Computed values

hybrid DFT (HSE06) run on cubic boron arsenide (#216), substitutional Nb impurity at the B site finished: minimum Nb–As interatomic distance in charge state +2 = 2.35 angstrom, magnitude of the Nb displacement from its lattice site for defect charge +2 = 0.97 angstrom, minimum Nb–As interatomic distance in charge state +1 = 2.37 angstrom, magnitude of the Nb displacement from its lattice site for defect charge +1 = 1.12 angstrom, minimum Nb–B interatomic distance in charge state 0 = 2.12 angstrom, magnitude of the Nb displacement from its lattice site for defect charge 0 = 2.04 angstrom
DFT (r2SCAN) run on CuAu-ordered GaAlAs2 (#115), substitutional Nb impurity at the Ga site, ordered phase of the alloy finished: minimum Nb–As interatomic distance in charge state +2 = 2.50 angstrom, magnitude of the Nb displacement from its lattice site for defect charge +2 = 0.04 angstrom, minimum Nb–As interatomic distance in charge state +1 = 2.52 angstrom, magnitude of the Nb displacement from its lattice site for defect charge +1 = 0.03 angstrom, minimum Nb–As interatomic distance in charge state 0 = 2.55 angstrom, magnitude of the Nb displacement from its lattice site for defect charge 0 = 0.03 angstrom